crystal  space group  system  theory  remark  electron effective mass [m_e]
ZrSnO4  Pc, monoclinic  -  PBE  -  0.53
GeY3SbS7  P3m1  -  rVV10  -  0.39
Pb2AlTaO6  P4/mmm  +0.5% biaxial strain in the (001) plane  PBE  doubtful  0.44
BiNbC2  P63mc, hexagonal  -  PBE  -  0.44
BaSrTi2O6  P4/mmm, tetragonal  +2.25% shear strain between [110] and [001]  PBEsol  -  0.58
Mg3ZnO4  Cmmm, orthorhombic  -2.4% uniaxial strain along [010], other dimensions held  LAK  -  0.33
Ga5P2As3  Imm2, orthorhombic  -  rSCAN  -  0.08
Pb2ZrSnO6  Pmm2, orthorhombic  +1.2% biaxial strain in the (010) plane  PBEsol  doubtful  0.48
HgInGaTe4  I-4, tetragonal  +1.5% biaxial strain in the (001) plane  r2SCAN  -  0.12
HfZr3O8  P-4m2, tetragonal  +1.6% biaxial strain in the (001) plane, other dimensions held  rev-vdW-DF2  -  0.85
PbHgSe2  -  two-dimensional crystal, +1.5% biaxial strain in its plane  r2SCAN  -  0.05
Cu2GaInO4  P-3m1  -  PBE+U  -  0.40